α-Al2O3 (R-3c), Nb on Al's site, charge +1, spin 1/2, about C1 symmetry, nucleus: Al with 6 O at 1.84 to 1.98 Å, 3.29 Å from the atom with the most spin; PBEsol on HSE06 geometries (remark: the isotropic part lacks core polarization); isotropic ²⁷Al hyperfine coupling a 25.7 MHz; axial ²⁷Al hyperfine coupling b (A∥ = a + 2b) 1.45 MHz
wurtzite AlN (P63mc), Ca on Al's site next to Y on Al's site, charge +1, spin 1, about Cs symmetry, nucleus: Al with 4 N at 1.86 to 1.90 Å, 1.9 Å from the atom with the most spin, mean of 2 alike; HSE06 (remark: the isotropic part lacks core polarization); isotropic ²⁷Al hyperfine coupling a -13.6 MHz; axial ²⁷Al hyperfine coupling b (A∥ = a + 2b) 0.46 MHz